Calculated properties

Crystal, Symmetry, Case, Functional, Computed bandgap [eV]
Ag2AuSb4, No. 12, -1% biaxial strain in the (001) plane, HISS, 0.00